According to DD-RSH-CAM with spin-orbit coupling, orthorhombic perovskite HfCdO3 has a calculated Eg of 4.97 eV.
According to PBEsol, the Fe2SmSi2 (116) surface (I4/mmm) (no spin) has a surface formation energy of 2.09 J m⁻².
At the r²SCAN+rVV10 level, CsPa3O2N4 (P4/mmm) shows a total magnetic moment per atom of 0.00 μ_B/atom.
According to r²SCAN, Hf5Y4N10 (P2/m) has a G-modulus of 124 GPa and a Young modulus of 307 GPa.
At the r²SCAN level, TiAl3MgLiSi2O12 (P2_1) shows a bulk elastic modulus of 76 GPa.
At the r²SCAN level, the Ga23Si2As12P11 (11-22) surface (P3m1) shows a surface formation energy of 0.92 J m⁻².
According to r²SCAN+rVV10, In2HgSe3S (R-3m) has a volume of 25.6 Å³/atom.
At the r²SCAN level, In2Ag5Mn (Pmm2) shows a largest atom-resolved magnetic moment of 4.24 Bohr magnetons, a saturation magnetisation μ_0M_s of 0.34 T, an abs(P(EF)) of 4 % and an energy advantage of parallel spin alignment over the best alternative arrangement of 20 meV per magnetic atom.